DFT results

When Y3Pd7Au2 (space group P4/mmm, tetragonal) (spin-orbit: if heavy) is calculated with Ziman's formula (on r2SCAN's electron-phonon coupling, with PBEsol's spin-orbit correction), the temperature coefficient of the phonon-limited resistivity at 300 K (r2SCAN, with any spin-orbit correction) is 0.354 % per K.